First-principles data

formula & symmetry & system & functional & remark & result \\
\hline
Tl-Bi compound Tl3Bi & P63/mmc, No. 194 & - & mBEEF & - & density of states within about 0.2 eV of the Fermi level 0.404 states/eV per atom \\
mercury selenide (HgSe2) & Fm-3m, No. 225 & with the lattice vectors of ZnSe2 & DFT (r2SCAN) & - & density of states within about 0.2 eV of the Fermi level 0.648 states/eV per atom; mean Fermi velocity 7.522 10⁵ m/s \\
MgTiCdGa & Pmmm & -1% biaxial strain in the (010) plane & vdW-DF2 & - & density of states within about 0.2 eV of the Fermi level 0.576 states/eV per atom; mean Fermi velocity 3.740 10⁵ m/s; energy relative to the unstrained cell 1.686 meV/atom; mean in-plane stress, positive in tension -1.243 GPa \\
Ni-Ga compound Ni3Ga & I4/mmm, No. 139 & uniaxial strain ∥ [110]: -0.75% & AM05 & doubtful: the average over energy may be far from the value at the Fermi level itself, and can even change the other way & density of states within about 0.2 eV of the Fermi level 1.294 states/eV per atom \\